DFT results

BaAu2(1 1 0) surface (I41/amd), 4.7-Å-thick slab | DFT (r2SCAN) (remark: doubtful: the k-mesh, or the interpolation on it, may be too coarse) | N(E) within ~0.2 eV of EF: 0.223 states/eV per atom
PtAl4Ge (P4/mmm), (101) surface, 3.4 Å film | DFT (PBEsol) | N(E) within ~0.2 eV of EF: 0.294 states/eV per atom
CoPd2(0 1 0) surface (Immm), 9.2-Å-thick slab | AM05 | N(E) within ~0.2 eV of EF: 1.311 states/eV per atom | spin polarization around the Fermi energy: -70.38 % | maximum site-projected spin moment: 2.124 Bohr magnetons
Ca2ZnGa6(1 1 0) surface (C2/m), 15.1-Å-thick slab | DFT (PBEsol) | N(E) within ~0.2 eV of EF: 0.369 states/eV per atom
CoNi2(1 0 0) surface (C2/c), 8.0-Å-thick slab | DFT (PBEsol) | N(E) within ~0.2 eV of EF: 1.276 states/eV per atom | spin polarization around the Fermi energy: -74.94 % | maximum site-projected spin moment: 1.825 Bohr magnetons
K2N2F (C2/m) | rMS-RPBEl | N(E) within ~0.2 eV of EF: 0.465 states/eV per atom
LaY4Au5(1 1 0) surface (P4/mmm), 5.0-Å-thick slab | DFT (r2SCAN) | N(E) within ~0.2 eV of EF: 0.906 states/eV per atom
PtPd(11-20) surface (P-6m2), 6.8-Å-thick slab | DFT (PBEsol) (remark: doubtful) | N(E) within ~0.2 eV of EF: 1.923 states/eV per atom
TiNi2Cu (Pmmn) | DFT (r2SCAN) | N(E) within ~0.2 eV of EF: 0.515 states/eV per atom
Ni3In(1 0 0) surface (I4/mmm), 3.8-Å-thick slab | DFT (r2SCAN) | N(E) within ~0.2 eV of EF: 0.932 states/eV per atom | spin polarization around the Fermi energy: -52.11 % | maximum site-projected spin moment: 0.771 Bohr magnetons
V2AlN(11-20) surface (P63/mmc), 4.3-Å-thick slab | DFT (r2SCAN) | N(E) within ~0.2 eV of EF: 0.524 states/eV per atom
In6HgTe4(1 1 0) surface (P-1), 12.1-Å-thick slab | DFT (r2SCAN) | N(E) within ~0.2 eV of EF: 0.236 states/eV per atom
TiSi(0 1 0) surface (Cmmm), 10.3-Å-thick slab | DFT-LDA | N(E) within ~0.2 eV of EF: 0.776 states/eV per atom
Fe3AlGe, (10-11) film, about 8 Å thick (on the ordered crystal's own axes), with Zn for the outermost Al | DFT (PBEsol) | N(E) within ~0.2 eV of EF: 0.781 states/eV per atom | spin polarization around the Fermi energy: -32.37 % | maximum site-projected spin moment: 2.216 Bohr magnetons
TaNi2P2 (P-3m1) | hybrid DFT (HSE06) | N(E) within ~0.2 eV of EF: 0.368 states/eV per atom
Pd2Au5Ag2(0 0 1) surface (C2/m), 8.1-Å-thick slab | DFT (PBEsol) (remark: doubtful) | N(E) within ~0.2 eV of EF: 0.260 states/eV per atom
CaNiIn2 (Cmcm), (001) surface, 15.0 Å film | DFT (PBEsol) | N(E) within ~0.2 eV of EF: 0.615 states/eV per atom
Ba2LuWO6(1 1 0) surface (Fm-3m), 8.8-Å-thick slab | DFT (PBEsol) | N(E) within ~0.2 eV of EF: 0.476 states/eV per atom
BaZn2AlGe (I4mm) | OFR2 | N(E) within ~0.2 eV of EF: 0.327 states/eV per atom
Ru5PdGa6(0 0 1) surface (Immm), 6.4-Å-thick slab | r²SCAN+rVV10+SOC (remark: doubtful) | N(E) within ~0.2 eV of EF: 0.943 states/eV per atom
ordered Hf0.5Zr1.5Pd(1 1 0) surface (P4mm), 9.3-Å-thick slab | hybrid DFT (HSE06) | N(E) within ~0.2 eV of EF: 0.524 states/eV per atom
Hf4FeSi(1 0 1) surface (P4/mcc), 8.2-Å-thick slab | DFT-LDA | N(E) within ~0.2 eV of EF: 1.117 states/eV per atom
WPd3 (I4/mmm) | TM | N(E) within ~0.2 eV of EF: 0.662 states/eV per atom | average band velocity magnitude at EF: 3.864 10⁵ m/s
ZrCuGa (F-43m), (110) surface, 12.5 Å film | MS-B86bl | N(E) within ~0.2 eV of EF: 0.433 states/eV per atom